Calculated properties

| Formula | Symmetry | Functional | Result |
|---|---|---|---|
| Sr5Mn5O13 | P4/m | r²SCAN with the gap of HSE06, with independent particles | imaginary refractive index k of the film at 193 nm 1.08; Re(ñ) of the film at 193 nm 1.92 |
| Cs3OsO4 | I4/mmm | r²SCAN with the gap of HSE06, with independent particles | imaginary refractive index k of the film at 193 nm 1.31; Re(ñ) of the film at 193 nm 1.59; thickness giving an optical density (OD) of 3 at a wavelength of 193 nm 82 nm |
| CsCl-type MgRh | Pm-3m | r²SCAN, with independent particles | imaginary refractive index k of the film at 193 nm 1.34; Re(ñ) of the film at 193 nm 1.00 |
| CrNi6Ga | P4/mmm | r²SCAN, with independent particles | imaginary refractive index k of the film at 193 nm 1.93; Re(ñ) of the film at 193 nm 1.41 |